C2/Al<sub>3</sub>Sc(111) with mixed Al/Sc termination; rev-vdW-DF2 (remark: the surface itself rearranges); shortest bond from adsorbate C to surface Al: 2.02 Å; shortest bond from adsorbate C to surface Sc: 2.23 Å; C-C bond length within the adsorbate: 1.37 Å
4H-silicon carbide, substitutional Be impurity at the C site (Be<sub>C</sub>), 4H structure, beryllium relaxes away from the quasi-cubic carbon site to resemble an interstitial next to a vacancy, net charge +4, ignoring scattering by free carriers, mean over all directions; PBEsol (partly with r2SCAN force constants) + T-matrix and Boltzmann transport (remark: the same calculation in r2SCAN missed its lab check on dopants that give free carriers; the defect's scattering is probably a little low; rough, as it's largely extrapolated to long waves; from a small supercell, whose images affect the defect strongly); lattice thermal conductivity at 300 K (1e21 defects/cm³): 77.5 W/(m K)
loss of one H atom from adsorbed Si<sub>2</sub>H<sub>6</sub> to the Mo(110) surface, leaving SiH<sub>3</sub>SiH<sub>2</sub>* and H*, at a (CH<sub>3</sub>)<sub>3</sub>CN precoverage of 2.9 per nm², in-plane cell area 1.75 nm²; harmonic transition-state theory on r2SCAN+rVV10//rev-vdW-DF2 (remark: the same calculation in rev-vdW-DF2 missed its lab check on clean surfaces' barriers; an adsorbed state may be short-lived; the saddle is mainly another motion than the bond's breaking); log10 of the backward rate constant in s⁻¹ (300 °C, per site at unit coverages): -16.4
amorphous In-Zn oxide (In:Zn = 1:3), In atom (bonded to 5 O; 3.87 Å from the defect) at an O vacancy holding one H (charge -1; as H on metal; the missing O was bonded to 2 In and 2 Zn; nearest metals Zn at 1.8 Å, In at 2.0 Å, In at 2.3 Å, Zn at 2.4 Å and Zn at 3.3 Å); r2SCAN meta-GGA (remark: not checked against measurements; a learned potential made the glass; it may ionize in a larger cell; metals trap two of the electrons, and in HSE06 such forms are almost never as stable as charge +1; without the cell's charged background, about 0.2 eV higher per unit of positive charge; with the core hole its sign may differ); initial-state In 1s binding-energy shift (relative to its element's mean in the defect-free film): -0.19 eV; initial-state In 1s binding-energy shift (relative to the same atom without the defect): -0.05 eV
breaking of the Ge-O bond in a cluster model of GeO<sub>2</sub>, GeCl<sub>3</sub>-OGeH<sub>3</sub>, on reaction with OH⁻ in the aqueous phase, 3 additional explicit water molecules, 1 M etchant, associative mechanism; PBE0-D3(BJ)/SMD//B3LYP-D4 (remark: this method missed its lab check); Gibbs energy of the reactant complex relative to the separated reactants (25 °C): 38.0 kJ/mol; Gibbs energy of the first transition state relative to the separated reactants (Ge-O forms and H transfer, 25 °C): 49.5 kJ/mol; Gibbs energy of the first intermediate relative to the separated reactants (adduct, 25 °C): -55.7 kJ/mol; Gibbs energy of the second transition state relative to the separated reactants (Ge-O forms, 25 °C): -26.6 kJ/mol; Gibbs energy of the second intermediate relative to the separated reactants (adduct, 25 °C): -33.0 kJ/mol; Gibbs energy of the third transition state relative to the separated reactants (2 H transfers, 25 °C): -9.8 kJ/mol
wurtzite CdSe (P63mc), Si on Se's site; r2SCAN+rVV10; distance from the Si atom to its nearest neighbour, Se (charge +4): 2.49 Å; displacement of the Si atom from the lattice site (charge +4): 3.21 Å; distance from the Si atom to its nearest neighbour, Se (charge +3): 2.35 Å; displacement of the Si atom from the lattice site (charge +3): 2.06 Å; distance from the Si atom to its nearest neighbour, Se (charge +2): 2.41 Å; displacement of the Si atom from the lattice site (charge +2): 1.92 Å
gas-phase dissociative ionization e⁻ + Ni(MeCp)(allyl) → Ni(allyl)⁺ + MeCp + 2 e⁻; PBE0-D3(BJ)//ωB97X-D3(BJ) (remark: not checked against measurements); thermochemical threshold energy at 0 K: 10.44 eV
amorphous HfO2 with 6.7 OH per nm², reaction [C5H7O2]* + HfCp(NMe2)3 → NMe2* + [C5H7O2]Hf(C5H5)(NMe2)2* (HfCp(NMe2)3 = (cyclopentadienyl)tris(dimethylamido)hafnium) at a full inhibitor layer of acetylacetone (enol) (bound by Hacac + OH* → C5H7O2* + H2O; 3.3 per nm²), less one molecule per cell,, 1.19 nm² cell, gas at 10 Pa; transition-state theory on ωB97M-V//r2SCAN+rVV10 (remark: not checked against measurements; a higher saddle may lie on the way; from a constrained structure, not a true saddle; one patch of a glass that a learned potential made; with estimated vibrations); log10 of the rate constant of the reaction from the adsorbed state in s⁻¹ (250 °C): -13.5
ZrO<sub>2</sub>(-111) (monoclinic, clean surface), surface Zr atom (bonded to 6 O, and to N of the adsorbate; 0.8 Å below the adsorbate-free surface's top heavy atom; one of 2 alike) beside intact adsorbed Hf(NEtMe)4, θ = 0.75 nm⁻²; r2SCAN on r2SCAN+rVV10 geometries; Bader charge of Zr (ground state): 2.62 e; Bader charge of Zr (with the core hole, counting its charge): 2.64 e; range of the initial-state Zr 3d5/2 shifts over the like atoms (highest less lowest): 0.18 eV
polar orthorhombic (Pca21) Hf<sub>0.5</sub>Zr<sub>0.5</sub>O<sub>2</sub> with Lu on 3.12% of the cation sites and Ta on 3.12% of the cation sites, unstressed, disorder represented by a single Hf<sub>15</sub>Zr<sub>15</sub>LuTaO<sub>64</sub> quasirandom cell; HSE06 hybrid DFT (remark: not checked against measurements); lattice constant a: 5.259 Å; lattice constant b: 5.047 Å; lattice constant c: 5.075 Å
α-quartz silica (P3<sub>2</sub>21), substitutional Au impurity at the Si site (Au<sub>Si</sub>), charge +1, spin 1, about C1 symmetry, nucleus: O with 2 Si at 1.60 to 1.62 Å, 4.21 Å from the atom with the most spin; r2SCAN on HSE06 geometries; quadrupole coupling eQVzz/h of ¹⁷O: -4.51 MHz; net spin on the atom (in its Voronoi cell): 0.049 electrons
In<sub>2</sub>O<sub>3</sub> (amorphous), In atom (bonded to 6 O; to 5 O without the defect; 3.47 Å from the defect) at an O vacancy (charge +2; the missing O was bonded to 4 In; nearest metals In at 1.9 Å, In at 2.3 Å, In at 2.6 Å, In at 2.8 Å and In at 3.0 Å); r2SCAN meta-GGA (remark: such values missed their lab check, which had only other elements; a learned potential made the glass); quadrupole coupling C_Q of ¹¹⁵In: 319 MHz; field-gradient asymmetry η: 0.37
cubic diamond (carbon), single vacancy (v<sub>C</sub>), spin-polarized, total moment 3 μB at charge state -1 and 2 μB at charge state -2; HSE06 hybrid DFT (remark: such values missed their lab check); emission width at 0 K (electron capture at charge -1): 0.21 eV; emission width at 0 K (hole capture at charge -2): 0.21 eV
Cu<sub>2</sub>O(100) with a bridging OH density of 5.6 nm⁻², as a model of the native oxide on Cu, reaction [C4H9O3P]H* + Ru(EtCp)2 → [C4H9O3P]Ru(EtCp)* + EtCpH (Ru(EtCp)2 = bis(ethylcyclopentadienyl)ruthenium) at a full inhibitor layer of butylphosphonic acid (bound by BuPO3H2 + OH* → PC4H10O3* + H2O; 5.6 per nm²), 10 Pa gas pressure, 1.43 nm² cell; transition-state theory on rev-vdW-DF2//r2SCAN+rVV10 (remark: not checked against measurements; a surface atom is drawn up, over an unknown barrier; crowded by its periodic images; from a constrained structure, not a true saddle; the final products' energy is unknown; with estimated vibrations); log10 of the net rate per site in s⁻¹, ignoring competing reactions (150 °C): -94.6; log10 of the net rate per site in s⁻¹, ignoring competing reactions (250 °C): -76.6; log10 of the net rate per site in s⁻¹, ignoring competing reactions (350 °C): -64.3
InGaZnO<sub>4</sub> in a low-density amorphous state at 5.53 g/cm³, O atom (bonded to 3 In; 2.94 Å from the defect) at an O vacancy holding one H (charge -1; as H on metal; the missing O was bonded to 3 In and 1 Ga; nearest metals Zn at 1.4 Å, In at 1.8 Å, In at 2.3 Å, Ga at 3.0 Å and Ga at 3.5 Å); LAK on r2SCAN geometries (remark: such values missed their lab check; a learned potential made the glass; metals trap two of the electrons, and in HSE06 such forms are almost never as stable as charge +1; includes a lasting rearrangement of the glass); quadrupole coupling C_Q of ¹⁷O: 4.75 MHz
aqueous cleavage of the Si-O bond of Si-OH at a corner of the cage Si4O6, whose other corners bear H (a cluster model of SiO2) by F⁻, 3 additional explicit water molecules, 1 M etchant, associative mechanism; ωB97M-V/SMD//B3LYP-D4 (remark: this method missed its lab check); electronic energy of the reactant complex relative to the separated reactants: -59.7 kJ/mol; electronic energy of the first transition state relative to the separated reactants (Si-F forms): -41.8 kJ/mol; electronic energy of the first intermediate relative to the separated reactants (adduct): -81.7 kJ/mol; electronic energy of the second transition state relative to the separated reactants (Si-O forms): -58.6 kJ/mol; electronic energy of the second intermediate relative to the separated reactants (adduct): -70.7 kJ/mol; electronic energy of the third transition state relative to the separated reactants (3 H transfers): -25.6 kJ/mol
the gas-phase reaction AlCl2Br → AlCl2 + Br; CCSD(T)//PBE0-D3(BJ) (remark: not checked against measurements); bond dissociation enthalpy at 298 K: 413.9 kJ/mol
an antiparallel bilayer of SnS2 sliding from AbC AcB to AbC BaC stacking, at +4% biaxial strain, sites lettered from the bottom, anions in capitals; rev-vdW-DF2 (remark: not checked against measurements; sensitive to the choice of valence shells); energy of a shear domain wall (Frenkel-Kontorova model): 0.754 eV/nm; energy of a tensile domain wall (Frenkel-Kontorova model): 1.194 eV/nm; width of a tensile domain wall (Frenkel-Kontorova model): 4.32 nm
aqueous cleavage of the Si-O bond of Si(CH=CH2)(OH)2-OSiH3 (a cluster model of a low-k film or a silane's monolayer) by OH⁻, 3 additional explicit water molecules, 1 M etchant, associative mechanism; ωB97M-V/SMD//B3LYP-D4 (remark: this method missed its lab check); Gibbs energy of the reactant complex relative to the separated reactants (25 °C): -10.4 kJ/mol; Gibbs energy of the first transition state relative to the separated reactants (Si-O forms, 25 °C): 43.5 kJ/mol; Gibbs energy of the intermediate relative to the separated reactants (adduct, 25 °C): 18.6 kJ/mol; Gibbs energy of the second transition state relative to the separated reactants (Si-O breaks, 25 °C): 31.8 kJ/mol; Gibbs energy of the product complex relative to the separated reactants (25 °C): -9.5 kJ/mol
the gas-phase oxidative addition IrCl(CO)3 + H2 → IrH2Cl(CO)3; PBE0-D3(BJ)//ωB97X-D3(BJ) (remark: the same calculation in ωB97M-V missed its lab check on transition metals' reaction enthalpies); reaction enthalpy at 298 K: -27.2 kJ/mol
the aqueous oxidation of the Al-Sb bond of Al(OH)2(H2O)-SbH2 (a cluster model of AlSb) by Br2, 3 further explicit waters, etchant at 1 mol/L, one-step oxidation; LC-ωPBE-D3(BJ)/SMD//B3LYP-D4 (remark: this method missed its lab check; includes the metal's uptake of water; the metal may hold too few waters); Gibbs energy of the reactant complex relative to the separated reactants (25 °C): 3.4 kJ/mol; Gibbs energy of the transition state relative to the separated reactants (Sb-Br forms, Al-Sb breaks and Br-Br breaks, 25 °C): 36.5 kJ/mol; Gibbs energy of the product complex relative to the separated reactants (25 °C): -331.2 kJ/mol
gas-phase dissociative electron attachment e⁻ + SiMeBr2 → SiBr2 + CH3⁻; PBE0-D3(BJ)//ωB97X-D3(BJ) (remark: not checked against measurements); thermochemical threshold energy at 0 K: 2.25 eV
a-In–Ga–Zn–O with cation ratio In:Ga:Zn = 10:1:1, O atom (bonded to 3 In; 3.03 Å from the defect) at an O vacancy holding one H (charge -1; as H on metal; the missing O was bonded to 3 In and 1 Zn; nearest metals In at 1.7 Å, In at 2.0 Å, In at 2.3 Å, In at 3.5 Å and In at 3.9 Å); HSE06 on r2SCAN geometries (remark: such values missed their lab check; a learned potential made the glass; it may ionize in a larger cell; metals trap two of the electrons, and in HSE06 such forms are almost never as stable as charge +1); quadrupole coupling C_Q of ¹⁷O: 2.97 MHz
wurtzite GaN with Ca on 16.7% of the cation sites and Sn on 16.7% of the cation sites, stress-free, one quasi-random Ga32Ca8Sn8N48 cell; r2SCAN+rVV10 (remark: not checked against measurements); electromechanical coupling kt²: 4.3 %
wurtzite ZnO (P63mc), Ga on Zn's site next to a vacancy of Zn, charge 0, spin 1/2, about C1 symmetry, nucleus: Zn with 4 O at 1.94 to 2.00 Å, 2.0 Å from the atom with the most spin; HSE06 hybrid DFT (remark: the isotropic part lacks core polarization); isotropic ⁶⁷Zn hyperfine coupling a: -19.0 MHz; axial ⁶⁷Zn hyperfine coupling b (A∥ = a + 2b): -1.78 MHz
cubic iridium (Fm-3m), Fe solute substituting for Ir at the edge dislocation with Burgers vector 1/2⟨110⟩, dislocation with b = 1/2⟨110⟩ lying along ⟨112⟩ in the (111) slip plane, defect–image distance 9.4 Å along the line; RPBE on PBEsol geometries (remark: the same calculation in r2SCAN missed its lab check in other metals); binding energy to the dislocation (positive if they attract): 0.38 eV
the aqueous cleavage of the Ge-Ge bond of GeH2(GeH3)-GeH3 (a cluster model of germanium) by F⁻, 3 further explicit waters, etchant at 1 mol/L, direct path with no adduct; PBE0-D3(BJ)/SMD//B3LYP-D4 (remark: this method missed its lab check; the change with temperature is unreliable; ωB97M-V's barriers for Ge and SiGe are far above those from measured etch rates); log10 of the Eyring rate per bond in s⁻¹ (80 °C, 1 mol/L of etchant): -12.6
bare Ru(0001), MoCl5 adsorbed on a full inhibitor layer of ethanol (bound by EtOH → C2H5O* + ½ H2; 5.7 per nm²), less one molecule per cell,, 1.57 nm² cell, gas at 10 Pa; transition-state theory on r2SCAN+rVV10 (remark: not checked against measurements; the inhibitors move aside, over an unknown barrier; with estimated vibrations); log10 of the equilibrium fractional coverage by the intact molecule, ignoring reactions (400 °C): 0.0
the gas-phase reaction TeH(OMe) → TeH + OMe; PBE0-D3(BJ); Te-O distance to the leaving ligand in the reactant: 1.957 Å; total Wiberg-Mayer bond order to the leaving ligand: 0.82; relaxed force constant of the bond that breaks: 317 N/m; Bader charge on the leaving ligand in the reactant: -0.55 e; electronic dissociation energy to unrelaxed fragments: 228 kJ/mol
orthorhombic titanium disilicide (Fddd), P at an interstitial site (P<sub>i</sub>), most stable site, P takes a site of Si and pushes that atom out, P next to 4 Si and 4 Ti, host Si displaced off the lattice sites; r2SCAN meta-GGA; vibrational energy ħω of P in the fixed host (lowest of three modes): 28 meV; vibrational energy ħω of P in the fixed host (middle of three modes): 35 meV; vibrational energy ħω of P in the fixed host (highest of three modes): 48 meV
bare (100) face of TiN, tricarbonyl(trimethylenemethane)ruthenium adsorbed on a full inhibitor layer of benzenethiol (bound by PhSH → C6H5S* + ½ H2; 2.8 per nm²), less one molecule per cell,, A = 1.78 nm² per cell; transition-state theory on rev-vdW-DF2//r2SCAN+rVV10 (remark: not checked against measurements; its electronic state is in doubt; with estimated vibrations); Arrhenius activation energy of molecular desorption (250 °C): 0.88 eV; log10 of the rate constant of molecular desorption in s⁻¹ (150 °C): 8.8; log10 of the rate constant of molecular desorption in s⁻¹ (250 °C): 10.9; log10 of the rate constant of molecular desorption in s⁻¹ (350 °C): 12.2
an isolated pair of neutral Mg and Te atoms, lowest electronic state found, head-on collision, by centre-of-mass energy; scalar-relativistic ωB97M-V (remark: not checked against measurements); distance of closest approach (at 1000 eV): 0.531 Å